First-principles data

[TASK] Al3AsSb2 (I-4m2, No. 119): average electron effective mass = 0.26 m_0
[HSE06] MgLaCu2 (Fm-3m), +2.4% biaxial strain in the (111) plane: N(E) within ~0.2 eV of EF = 0.685 states/eV per atom, avg. Fermi velocity vF = 4.620 10⁵ m/s, average of the two in-plane principal stresses (tension taken as positive) = 1.275 GPa
[PET-OMat-S (machine-learned potential)] Ti2TaSn (P4/mmm, No. 123) (remark: without LO-TO splitting): highest Γ-point phonon frequency = 242 cm^-1
[HSE06] Nb2VMn3Al6 (Imm2, No. 44): density = 5.807 g/cm3, mean distance to the closest neighbouring atom = 2.540 Å, unit-cell edge length a = 4.231 Å, lattice constant b = 12.68 Å, lattice constant c = 6.008 Å, mean interatomic distance between vanadium and its 8 nearest neighbouring atoms = 2.518 Å
[r2SCAN] monoclinic CaSi2O5 (remark: without LO-TO splitting): highest Γ-point phonon frequency = 1025 cm^-1
[PBEsol] InYCu4 (F-43m): calculated Eg = 0.00 eV
[HSE06] Mg2Al3In3 (C222, No. 21): N(E) within ~0.4 eV of EF = 0.344 states/eV per atom, highest Gamma-point phonon wavenumber of the calculated cell = 233.2 cm^-1, MgIn3–MgAl3 mixing energy (I4/mmm endmembers as reference) = 66.47 meV/atom
[r2SCAN] KTlCu2Br2Cl2 (C2): average nearest-neighbor distance for chlorine atoms = 2.127 Å, average nearest-neighbor distance for bromine atoms = 2.259 Å